Calculated properties

r²SCAN+rVV10 run on molybdenum (110) surface with half a monolayer of oxygen adsorbed in three-fold hollows in a (2×1) pattern, reaction MeOH → OMe* + H* (dissociative adsorption), surface cell area 1.12 nm² finished: qB(reacting Mo, TS) = 0.51 e, qB(reacting H, TS) = 0.64 e
r²SCAN+rVV10 run on amorphous MoO₃ slab with a surface OH density of 4.1 per nm², modeling the native oxide on molybdenum, reaction C6H11O* + H* → C6H12O at a full inhibitor layer of 3-hexyne (bound by hexyne + H* → C6H11*; 2.7 per nm²), 1.46 nm² surface unit cell (remark: one patch of a glass that a learned potential made; the reference surface relaxed to a lower form) finished: QTAIM charge of the reacting Mo atom at the transition state = 2.78 e, QTAIM charge of the reacting H atom at the transition state = 0.64 e